{"compound": "Ru(C5H7O2)3 at the bare W(110) surface", "system": "not dissociated, surface concentration 0.67E14 cm-2", "method": "r²SCAN+rVV10", "remark": "partly dissociated, with a bond stretched by over 18%; at best metastable, as a reacted form is lower in r2SCAN+rVV10", "length of the shortest adsorbate-to-surface Ru-W bond [Å]": 2.65, "length of the shortest adsorbate-to-surface C-W bond [Å]": 2.12, "length of the shortest adsorbate-to-surface O-W bond [Å]": 2.06, "largest change in Ru–O bond distance upon adsorption [Å]": 0.991, "largest change in C–O bond distance upon adsorption [Å]": 0.161, "largest change in C-C bond length on adsorption [Å]": 0.082}